With GGA-PBEsol, we obtain for NaYPo2 (space group R-3m) a min. optical phonon freq. at Γ (imag. as negative) of 68.29 1/cm.
With SevenNet-l3i5 (machine-learned potential), we obtain for Ta8Co (space group I4/mmm) an elastic constant C44 of 39.22 GPa, a Poisson's ratio from the Hill-averaged bulk and shear moduli of 0.410, a longitudinal wave velocity of the polycrystalline aggregate of 4.017 km/s, an isotropic aggregate V_S of 1.569 km/s and a Debye temperature from elastic constants of 204.3 K.